Computed values

single Pt atom on Se-deficient freestanding monolayer 1H-WSe₂, one Se atom removed from the top surface / RPBE on r2SCAN+rVV10 geometries (remark: not checked against measurements) / top-to-bottom penetration barrier (Eb) from the as-landed adsorbed state: 5.24 eV / Ea for penetration of the sheet from below, from the landing site: 2.18 eV
amorphous SiO₂ bearing 4.1 silicon-bound CH₃ groups per square nanometer, C atom (in a molecule with no bond to the surface; bonded to 3 C) of intact adsorbed benzaldehyde, 0.69 nm⁻² coverage / r2SCAN on r2SCAN+rVV10 geometries (remark: one small patch, and a learned potential made the glass; at best metastable, as a reacted form is lower) / net Bader charge of the carbon atom in the ground state: -0.15 e / C Bader charge (core-hole state, incl. hole charge): -1.24 e / adsorbate's uptake of Bader electrons in response to core ionisation (overstates the charge transfer): 0.08